First-principles data

Ti2Co2Cu (101) surface in P4/mbm, 10.5 Å film by HSE06 (remark: doubtful: it includes the strain energy of another functional's geometry) -> surface energy 2.35 J/m²
Sr6S5Se in C2/m by PBEsol -> lowest optical phonon at the zone centre (negative if imaginary) 97.01 cm⁻¹
In2Ga2S3Se in Cm by HSE06+D3 -> volume 25.2 Å³ per atom
Sc3Rh in Pnma, (010) surface, 12.6 Å film by HSE06 -> density of states within about 0.2 eV of the Fermi level 0.799 states/eV per atom